DFT results

Crystal	Symmetry	System	Functional	Remark	H–Zr bond length at the defect [angstrom]
ordered Hf0.5Zr0.5O2	No. 7	Ga_Hf–H_i complex, polar orthorhombic phase, alternating Hf and Zr (001) layers, charge state -2, C1 symmetry	PBEsol at r2SCAN's lattice	the structure may be metastable in r2SCAN	1.973